First-principles data

Crystal & Functional & Remark & Optical constant n at 1550 nm \\
\hline
a-GeAsTeSe (atomic ratio Ge:As:Te:Se = 13:27:8:52) & r2SCAN with HSE06's shift & a learned potential made the glass & 2.810 \\
amorphous In13Ge7Te80 & r2SCAN with HSE06's shift & a learned potential made the glass & 4.612 \\
amorphous As45Ge25Se30 & r2SCAN with HSE06's shift & a learned potential made the glass & 3.588 \\
a-Sb$_3$Se$_2$ & r2SCAN with HSE06's shift & a learned potential made the glass & 4.870 \\
a-InSbSe (atomic ratio In:Sb:Se = 5:38:57) & r2SCAN with HSE06's shift & a learned potential made the glass & 3.464 \\
amorphous Ge47Sb19Se34 & r2SCAN with HSE06's shift & a learned potential made the glass & 4.130 \\
a-GaSe (atomic ratio Ga:Se = 29:71) & r2SCAN with HSE06's shift & a learned potential made the glass & 2.630 \\
amorphous Si10Ge6Te49Se35 & r2SCAN with HSE06's shift & a learned potential made the glass & 3.488 \\